Simulation summary

LDA run on NaTaO₃ with the perovskite structure, (001) film at -3% biaxial strain, space group Pna21, pseudocubic axes a ≤ b, single domain at 0 K and fixed strain (remark: the same calculation in r2SCAN+rVV10 missed its lab check; seems to include a switch that may be irreversible; the cell is polar, so this may be a frozen ferroelectric's response; r2SCAN+rVV10 missed a lab check of how strain shifts anatase's soft mode; the soft mode is very sensitive to the pseudopotentials) finished: polarization induced by 1 MV/cm (normal to the film, in the softer sense) = 35.16 μC/cm², energy density stored at 1 MV/cm (normal to the film, in the softer sense) = 3.83 J/cm³
PBEsol run on rutile polymorph of TiO₂, coherent (101) epilayer on WO₂ substrate, SG P1, ideal rutile crystal axes, single domain, 0 K, const. strain (remark: the same calculation in r2SCAN+rVV10 missed its lab check; r2SCAN+rVV10 missed a lab check of how strain shifts anatase's soft mode; undoped rutile TiO2 comes out much too soft) finished: polarization induced by 1 MV/cm (normal to the film, in the softer sense) = 9.13 μC/cm², energy density stored at 1 MV/cm (normal to the film, in the softer sense) = 4.59 J/cm³
r2SCAN+rVV10 with PBEsol's Born charges and ε∞ run on perovskite SrTiO3 with 4 Ba for Sr in 8 formula units, one quasi-random cell, (001) film at 0% biaxial strain, space group Cc, pseudocubic axes a ≤ b, single domain at 0 K and fixed strain (remark: this method missed its lab check; for one orientation of the dopants; seems to include a switch that may be irreversible; the cell is polar, so this may be a frozen ferroelectric's response; r2SCAN+rVV10 missed a lab check of how strain shifts anatase's soft mode; omits the quantum motion that keeps real SrTiO3 non-polar) finished: polarization induced by 1 MV/cm (normal to the film, in the softer sense) = 41.84 μC/cm², energy density stored at 1 MV/cm (normal to the film, in the softer sense) = 3.81 J/cm³
r2SCAN+rVV10 with PBEsol's Born charges and ε∞ run on rutile TiO2 with 1 Al for Ti and 1 interstitial H in 8 formula units, lowest arrangement found, (110) film clamped to the lattice of MoO2, space group P1, the ideal rutile cell's axes a ≤ b, single domain at 0 K and fixed strain (remark: this method missed its lab check; r2SCAN+rVV10 missed a lab check of how strain shifts anatase's soft mode; undoped rutile TiO2 comes out much too soft) finished: polarization induced by 1 MV/cm (normal to the film, in the softer sense) = 4.66 μC/cm², energy density stored at 1 MV/cm (normal to the film, in the softer sense) = 2.39 J/cm³
PBEsol run on perovskite SrTiO3 with 1 Hf for Ti in 4 formula units, (110) film clamped to the lattice of SrRuO3, space group P1, pseudocubic axes a ≤ b, single domain at 0 K and fixed strain (remark: the same calculation in r2SCAN+rVV10 missed its lab check; for one orientation of the dopants; seems to include a switch that may be irreversible; the cell is polar, so this may be a frozen ferroelectric's response; r2SCAN+rVV10 missed a lab check of how strain shifts anatase's soft mode; omits the quantum motion that keeps real SrTiO3 non-polar) finished: polarization induced by 1 MV/cm (normal to the film, in the softer sense) = 21.07 μC/cm², energy density stored at 1 MV/cm (normal to the film, in the softer sense) = 4.79 J/cm³
r2SCAN+rVV10 with PBEsol's Born charges and ε∞ run on TiO₂:Ga (rutile, 2 Ga_Ti + 1 V_O in 8 f.u.), single-domain (101) thin film coherent with SnO₂, at 0 K and constant strain, energetically preferred among sampled configurations, P1 structure, axes of the rutile parent cell (remark: this method missed its lab check; for one orientation of the dopants; the cell is polar, so this may be a frozen ferroelectric's response; r2SCAN+rVV10 missed a lab check of how strain shifts anatase's soft mode; undoped rutile TiO2 comes out much too soft) finished: polarization induced by 1 MV/cm (normal to the film, in the softer sense) = 6.83 μC/cm², energy density stored at 1 MV/cm (normal to the film, in the softer sense) = 3.70 J/cm³
LDA run on rutile TiO2 with 2 Al for Ti and 1 O vacancy in 8 formula units, lowest arrangement found, (101) film strained 50% of the way to the lattice of IrO2, space group P1, the ideal rutile cell's axes, single domain at 0 K and fixed strain (remark: the same calculation in r2SCAN+rVV10 missed its lab check; r2SCAN+rVV10 missed a lab check of how strain shifts anatase's soft mode; undoped rutile TiO2 comes out much too soft) finished: polarization induced by 1 MV/cm (normal to the film, in the softer sense) = 5.19 μC/cm², energy density stored at 1 MV/cm (normal to the film, in the softer sense) = 2.59 J/cm³
LDA run on rutile TiO2 with 2 La for Ti and 1 O vacancy in 8 formula units, lowest arrangement found, (101) film clamped to the lattice of SnO2, space group P1, the ideal rutile cell's axes, single domain at 0 K and fixed strain (remark: the same calculation in r2SCAN+rVV10 missed its lab check; the rutile cell is probably only metastable; the rutile cell is partly reconstructed; for one orientation of the dopants; r2SCAN+rVV10 missed a lab check of how strain shifts anatase's soft mode; undoped rutile TiO2 comes out much too soft) finished: polarization induced by 1 MV/cm (normal to the film, in the softer sense) = 2.29 μC/cm², energy density stored at 1 MV/cm (normal to the film, in the softer sense) = 1.14 J/cm³